Q: What does HISS give for Ir_Sn in rutile SnO₂ (total magnetic moment 1 μB for q = +2 and 2 μB for q = +1) (remark: this method missed its lab check)?
A: The transition level above valence band (+2/+1) is 0.48 eV and the transition level below conduction band (+2/+1) is 3.57 eV.

Task: estimate the optB86b-vdW on r²SCAN geometries result for vacancy-mediated Al diffusion in Au (No. 225) (substituting for Au, as a complex with a vacant Au site) (remark: the same calculation in r2SCAN missed its lab check on differences between solutes).
Answer: activation energy of diffusion with equilibrium vacancies 0.91 eV and activation energy of diffusion at a fixed vacancy concentration 0.30 eV

Q: What does r²SCAN on HSE06 geometries give for the P_Ge-v_Ge complex in Ge (at the measured lattice, charge 0, spin 1/2, about Cs symmetry, nucleus: Ge with 3 Ge at 2.47 to 2.56 Å, 3.51 Å from the atom with the most spin, mean of 2 alike) (remark: probably depends on the cell's size; sensitive to the k-mesh; the isotropic part lacks core polarization)?
A: The isotropic ⁷³Ge hyperfine coupling a is -31.5 MHz and the axial ⁷³Ge hyperfine coupling b (A∥ = a + 2b) is -1.60 MHz.

Q: What does r²SCAN give for an O atom (bonded to 2 In and 2 Zn; 3.57 Å from the defect) at interstitial H (charge -1; as H on metal; nearest metals Zn at 1.6 Å, In at 1.8 Å, Zn at 2.4 Å, Zn at 2.9 Å and Zn at 3.1 Å) in indium zinc oxide (amorphous, 1 In per 2 Zn) (remark: not checked against measurements; a learned potential made the glass; usually not the lowest form at this charge; without the cell's charged background, about 0.2 eV higher per unit of positive charge; with the core hole its sign may differ)?
A: The initial-state O 1s binding-energy shift (relative to its element's mean in the defect-free film) is 0.20 eV and the initial-state O 1s binding-energy shift (relative to the same atom without the defect) is -0.04 eV.

Q: What does DD-PBE0 + transition-state theory with r²SCAN prefactors give for H_i defect in amorphous In-Si oxide, cation ratio In:Si = 14:1 (mean of the samples) (remark: a learned potential made the glass; the activation energy is too high, to judge by measurements on In-Ga-Zn oxides)?
A: The activation energy of the defect's diffusivity (charge +1, 100 to 400 °C) is 1.21 eV.

Task: estimate the r²SCAN result for a Ga atom (bonded to 4 O at 1.83 to 1.94 Å) in amorphous multicomponent oxide with In, Ga and Zn cations in a mole ratio of 1:4:1 (pristine, quenched model 8) (remark: such values missed their lab check; a learned potential made the glass).
Answer: quadrupole coupling C_Q of ⁷¹Ga 13.0 MHz and field-gradient asymmetry η 0.36

Q: What does harmonic transition-state theory on r²SCAN+rVV10//rev-vdW-DF2 give for the reaction AlH2(EtCp)* → AlH2* + (EtCp)* on Al-terminated NiAl(100) (remark: the same calculation in rev-vdW-DF2 missed its lab check on barriers; the barrier may be far too high, as the top wasn't joined to the reactant; no saddle, as the path falls straight to the products)?
A: The log10 of the backward rate constant in s⁻¹ (300 °C, per site at unit coverages) is 4.7 and the log10 of the reaction probability per collision from the gas (300 °C) is 0.0.

Task: estimate the RPBE at r²SCAN's lattice result for the In_Sn-N_O complex in tetragonal SnO (q = -1, point group Cs).
Answer: mean distance from N to 3 Sn neighbours (for the defect's N) 2.163 Å

Q: What does r²SCAN molecular dynamics give for the recoil ejection of GaCl from the surface of amorphous InGaZnO₄ slab, bare before 7.7 HCl per nm² were added (kick along the outward normal to the group GaCl as a whole with ligands that it shared with its neighbours, which has 3 Ga-O, 1 Ga-Cl and 1 Cl-Zn bonds to the surface and whose Ga lies 4.11 Å below the highest atom, 1.16 nm² cell at 0 K, one trajectory after a recoil of 12.54 eV, the departing fragment being the kicked atoms with any ligands that hung on them, less any that have broken away) (remark: may be off, as the trajectory didn't conserve energy well; a learned potential made the glass)?
A: The greatest force pulling the departing fragment back is 5.20 eV/Å and the rise of the departing fragment at the greatest force is 0.55 Å.

Q: What does r²SCAN ΔSCF on r²SCAN+rVV10 geometries give for an N atom (in NH2; bonded to 2 H, and to In of the surface) of the adsorbed product of the step NH3 → NH2* + H* (NH3 dissociates at a bond to H) on clean (110) surface of InP (surface coverage 0.68 nm⁻²) (remark: not checked against measurements; the product may have lower forms)?
A: The core-level N 1s binding-energy shift (relative to N bonded to 3 H in gaseous NH3) is -3.99 eV, the initial-state part of the N 1s shift (relative to N bonded to 3 H in gaseous NH3) is -0.44 eV and the final-state (screening) part of the N 1s shift (relative to N bonded to 3 H in gaseous NH3) is -3.55 eV.

Q: What does DD-r²SCAN give for N_O in m-ZrO₂ (O site with 3 Zr ligands, mean bond length 2.09 Å, net spin moment 1 μB when the charge is 0 and 0 μB when it is -1, metastable geometry at charge -1) (remark: one charge is never the lowest (negative U); the host also self-traps holes; from an extrapolated curve; such barriers missed their lab check, and real ones can be far lower)?
A: The classical capture barrier from the configuration-coordinate curves (hole capture at charge -1) is 0.41 eV.

Task: estimate the r²SCAN on HSE06 geometries result for P on Si's site next to Ti on Hf's site in HfSiO4 (I41/amd) (charge -1, spin 1, about Cs symmetry, nucleus: Si with 4 O at 1.60 to 1.63 Å, 3.51 Å from the atom with the most spin).
Answer: net spin on the atom (in its Voronoi cell) 0.006 electrons